compound; case; functional; remark; result
dissociation of adsorbed HCO into adsorbed CH and O on Ni(111); -; harmonic transition-state theory on optB88-vdW//rev-vdW-DF2; the same calculation in rev-vdW-DF2 missed its lab check on barriers; "log10 of the forward rate constant in s⁻¹ (200 °C) 2.5; log10 of the forward rate constant in s⁻¹ (300 °C) 4.3; log10 of the forward rate constant in s⁻¹ (400 °C) 5.5; log10 of the backward rate constant in s⁻¹ (300 °C, per site at unit coverages) 0.4"
the reaction Si2H6* + F* → SiH3SiH2* + HF* on Si-terminated tetragonal MoSi2(112); -; harmonic transition-state theory on r²SCAN+rVV10//rev-vdW-DF2; "the same calculation in rev-vdW-DF2 missed its lab check on barriers; a lower path, on which other bonds change too, may exist"; "log10 of the forward rate constant in s⁻¹ (200 °C, per site at unit coverages) -7.9; log10 of the forward rate constant in s⁻¹ (300 °C, per site at unit coverages) -4.4; log10 of the forward rate constant in s⁻¹ (400 °C, per site at unit coverages) -2.0; log10 of the backward rate constant in s⁻¹ (300 °C, per site at unit coverages) 2.8"
surface reaction SiH4_ads → SiH3_ads + H_ads on Rh(111) with 4.0 × 10¹⁴ cm⁻² of preadsorbed Cl; slab cell with a surface area of 1.01 nm²; harmonic transition-state theory on RPBE//rev-vdW-DF2; "an adsorbed state may be short-lived; it may split as it lands; no saddle was found on the path; further bonds break past the saddle; the reactant is unbound in this method, so this means little"; "log10 of the forward rate constant in s⁻¹ (200 °C) 12.1; log10 of the forward rate constant in s⁻¹ (300 °C) 12.3; log10 of the forward rate constant in s⁻¹ (400 °C) 12.5"
the reaction CH3N* → CH2N* + H* on Al/Rh-terminated RhAl(110); -; harmonic transition-state theory on optB88-vdW//rev-vdW-DF2; the same calculation in rev-vdW-DF2 missed its lab check on barriers; "log10 of the forward rate constant in s⁻¹ (200 °C) 3.3; log10 of the forward rate constant in s⁻¹ (300 °C) 4.9; log10 of the forward rate constant in s⁻¹ (400 °C) 6.0; log10 of the backward rate constant in s⁻¹ (300 °C, per site at unit coverages) 5.5"
the reaction CHCCHCC* → CCCHCC* + H* on Sc/Si-terminated ScSi(010) (axes c < a < b); -; harmonic transition-state theory on rev-vdW-DF2; this method missed its lab check on barriers; "log10 of the forward rate constant in s⁻¹ (200 °C) 4.6; log10 of the forward rate constant in s⁻¹ (300 °C) 6.1; log10 of the forward rate constant in s⁻¹ (400 °C) 7.2; log10 of the backward rate constant in s⁻¹ (300 °C, per site at unit coverages) 5.9"
the reaction ring-C5* → CCCCC* on Mo(110); ring-C5: a ring of bare carbon atoms; harmonic transition-state theory on optB88-vdW//rev-vdW-DF2; the same calculation in rev-vdW-DF2 missed its lab check on barriers; "log10 of the forward rate constant in s⁻¹ (200 °C) 9.5; log10 of the forward rate constant in s⁻¹ (300 °C) 10.2; log10 of the forward rate constant in s⁻¹ (400 °C) 10.6; log10 of the backward rate constant in s⁻¹ (300 °C) -1.5"
reaction Ru(CF3C(O)CC(CF3)O)(hfac)* → Ru(hfac)* + CF3C(O)CC(CF3)O* on Ru(0001); hfac: hexafluoroacetylacetonate; harmonic transition-state theory on optB88-vdW//rev-vdW-DF2; "the same calculation in rev-vdW-DF2 missed its lab check on barriers; the barrier may be too low, as DFT didn't follow the whole path; DFT didn't follow the whole path"; "log10 of the forward rate constant in s⁻¹ (200 °C) 3.4; log10 of the forward rate constant in s⁻¹ (300 °C) 5.2; log10 of the forward rate constant in s⁻¹ (400 °C) 6.4; log10 of the backward rate constant in s⁻¹ (300 °C, per site at unit coverages) 7.2"
splitting of chemisorbed Al(C2H5)Cl2 into adsorbed Al(C2H5)Cl and a chlorine adatom on Al-terminated θ-CuAl2(001); -; harmonic transition-state theory on r²SCAN+rVV10//rev-vdW-DF2; the same calculation in rev-vdW-DF2 missed its lab check on barriers; "log10 of the forward rate constant in s⁻¹ (200 °C) 8.4; log10 of the forward rate constant in s⁻¹ (300 °C) 9.2; log10 of the forward rate constant in s⁻¹ (400 °C) 9.8; log10 of the backward rate constant in s⁻¹ (300 °C, per site at unit coverages) 10.8; log10 of the reaction probability per collision from the gas (300 °C) 0.0"
the reaction SiF2CH3* → SiFCH3* + F* on Ru/Si-terminated CsCl-type RuSi(110); -; harmonic transition-state theory on optB88-vdW//rev-vdW-DF2; the same calculation in rev-vdW-DF2 missed its lab check on barriers; "log10 of the forward rate constant in s⁻¹ (200 °C) 5.5; log10 of the forward rate constant in s⁻¹ (300 °C) 6.7; log10 of the forward rate constant in s⁻¹ (400 °C) 7.6; log10 of the backward rate constant in s⁻¹ (300 °C, per site at unit coverages) 11.0"
CH3NH(ads) → CH2NH(ads) + H(ads) on Al-terminated Al3Ti(110); -; harmonic transition-state theory on optB88-vdW//rev-vdW-DF2; the same calculation in rev-vdW-DF2 missed its lab check on barriers; "log10 of the forward rate constant in s⁻¹ (200 °C) -1.8; log10 of the forward rate constant in s⁻¹ (300 °C) 0.7; log10 of the forward rate constant in s⁻¹ (400 °C) 2.4; log10 of the backward rate constant in s⁻¹ (300 °C, per site at unit coverages) 7.2"
reaction Ni(iPr-amd)2* → Ni(CH3CH(CH3)NC(CH2)NCH(CH3)CH3)(iPr-amd)* + H* on Ni/Si-terminated NiSi(111) precovered with 2.6 Si per nm²; 1.54 nm² cell, iPr-amd: N,N'-diisopropylacetamidinate; harmonic transition-state theory on rev-vdW-DF2; "this method missed its lab check on clean surfaces' barriers; the surface itself rearranges; the layer rearranges into a higher form than its reference, and a lower one may exist; may be too fast, as any rise to the separated fragments isn't counted"; "log10 of the forward rate constant in s⁻¹ (200 °C) -12.7; log10 of the forward rate constant in s⁻¹ (300 °C) -8.3; log10 of the forward rate constant in s⁻¹ (400 °C) -5.1"
SiI3CH3(ads) → SiI2CH3(ads) + I(ads) on Si-terminated NbSi2(10-12); -; harmonic transition-state theory on RPBE//rev-vdW-DF2; "an adsorbed state has a lower form, perhaps behind a barrier; the reactant is unbound in this method, so this means little"; "log10 of the forward rate constant in s⁻¹ (200 °C) 9.3; log10 of the forward rate constant in s⁻¹ (300 °C) 9.9; log10 of the forward rate constant in s⁻¹ (400 °C) 10.3"